{"compound": "Ge2TeSe4S2", "space_group": "C2", "method": "r2SCAN+rVV10", "distance from selenium to the closest atom in its first coordination shell [Å]": 2.553, "d_max from Se to its first coordination shell [Å]": 2.780}
{"compound": "Cs2KCo3Se6", "space_group": "C2/m", "method": "HSE", "distance from selenium to the closest atom in its first coordination shell [Å]": 2.430, "d_max from Se to its first coordination shell [Å]": 2.485}